Crystal; Space group; Case; Theory; Remark; Result
KLaSn₂O₆; Imm2, #44; -; RS-DDH; -; calculated smallest direct gap 3.936 eV
Zn₃SeTe₂; Pmm2, #25; -; DFT-PBEsol; -; lowest optical phonon at the zone centre (negative if imaginary) 38.70 cm⁻¹
ordered ZnAl₀.₇₅Ga₀.₂₅PO; P1, #1; -; DFT (r2SCAN); -; "density 4.004 g/cm³; mean distance to the nearest neighbour 2.012 Å; lattice constant a 5.853 Å; lattice constant b 6.089 Å; lattice constant c 6.983 Å; mean distance from Ga to its nearest neighbour 1.943 Å"
Sc₂HfO₅; Cmcm, #63; -; DFT-PBEsol; -; bulk modulus 167 GPa
RbTaAs2; I-42d; -; HSEsol; -; calculated band gap 0.68 eV
wurtzite-kesterite Ag₂ZnSnS₄; -; biaxially strained by +1.5% in the (001) plane; DFT-PBEsol; without LO-TO splitting; top optical phonon 337 cm-1
Na₂SrOsO₆; Fm-3m, #225; -; r2SCAN+D3(BJ); -; mean electron mass 0.80 m_e
ordered TaAs₀.₅P₀.₅; R3m, #160; -; DFT (LDA); -; calculated band gap 0.00 eV
ordered Mg₀.₁₂₅Cd₀.₂₅Zn₀.₆₂₅O; P3m1, #156; -; AK13; -; mean electron mass 0.32 m_e
SrCu₂SiAs; I4mm, #107; -; r2SCAN+rVV10; -; density of states within about 0.2 eV of the Fermi level 0.224 states/eV per atom
RbAg₃Te₂; P-3m1, #164; biaxially strained by +1.6% in the (0001) plane; DFT-PBEsol; without LO-TO splitting; top optical phonon 227 cm-1
Zn2TiSnO6; R3; -; DFT (r2SCAN); -; volume 10.9 Å³/atom